At the r2SCAN+rVV10 level, transjordanite (dinickel phosphide) shows a net spin moment of 0.00 μB/atom.
At the r²SCAN level, Fe3GaSi2 (P6/mmm) shows a net spin moment of 0.00 μB/atom.
At the r²SCAN level, Zn4O(AsO4)2 (P21/c) shows a net spin moment of 0.00 μB/atom.
According to r2SCAN+rVV10, Cs2CaH2Cl2 (I4/mmm) has a net spin moment of 0.00 μB/atom.